Computed values

Calculations on the (112̄0) facet of AuMn₂C (R3̄m) (7.2 Å film) with DFT-PBEsol yield a work function of 4.45 eV.

With WC, we obtain for the (100) facet of In₃Ag₇ (C2/m) (7.3 Å film) a work function of 4.15 eV.

With DFT-PBEsol, we obtain for the (110) surface of AuCuSi (F-43m) (4.0 Å film) a work function of 4.66 eV.

With DFT-r2SCAN, we obtain for the (112̄0) facet of PdCoGe₂Si₂ (R3m) (7.9 Å film) a work function of 4.89 eV.